Simulation summary

indium monoiodide (Cmcm) / r2SCAN+rVV10 / density 5.58 g/cm3 / energy above the convex hull of competing phases -50 meV atom⁻¹ / cohesive energy per atom 2.57 eV atom⁻¹; vs lab value: density = 5.32 g/cm³ (orthorhombic, 298 K), cohesive energy = 2.35 eV per atom
Zr-Be-Bi compound Zr3Be4Bi2 (P-3m1) / r2SCAN+rVV10 / density 7.31 g/cm3 / energy above the convex hull of competing phases 229 meV atom⁻¹ / cohesive energy per atom 4.45 eV atom⁻¹ / density of states at the Fermi energy 0.47 per eV per atom
Li3GdNb20O32 (P1) / r²SCAN / density 5.74 g/cm3 / energy above the convex hull of competing phases 108 meV atom⁻¹ / cohesive energy per atom 6.60 eV atom⁻¹
lanthanum metal (P6/mmm) / r2SCAN+rVV10 / density 6.37 g/cm3 / energy above the convex hull of competing phases 12 meV atom⁻¹ / cohesive energy per atom 4.22 eV atom⁻¹ / density of states at the Fermi energy 1.33 per eV per atom; vs lab value: La (P63/mmc): cohesive energy = 427 kJ/mol, or 4.43 eV per atom (enthalpy of atomization); La (hexagonal, P63/mmc): density = 6.19 g/cm³ (298 K)
BaWS4 (I41/acd) / r²SCAN / density 3.93 g/cm3 / energy above the convex hull of competing phases -8 meV atom⁻¹ / cohesive energy per atom 4.93 eV atom⁻¹
ordered CuGaTe0.5Se1.5 (C2) / r²SCAN / density 5.66 g/cm3 / energy above the convex hull of competing phases 14 meV atom⁻¹ / cohesive energy per atom 3.42 eV atom⁻¹
RbNa2Al4Hf6N13 (P-3m1) / r2SCAN+rVV10 / density 7.77 g/cm3 / energy above the convex hull of competing phases 48 meV atom⁻¹ / cohesive energy per atom 6.27 eV atom⁻¹
ordered Zr0.8Ti0.2N (I4/m) / r²SCAN / density 6.91 g/cm3 / energy above the convex hull of competing phases 49 meV atom⁻¹ / cohesive energy per atom 7.04 eV atom⁻¹ / density of states at the Fermi energy 0.37 per eV per atom